DFT results

Pd3CoAs2 [Ibam] was studied in r²SCAN, where its ρλ along the worst axis equals 47.6 ×10⁻¹⁶ Ω m².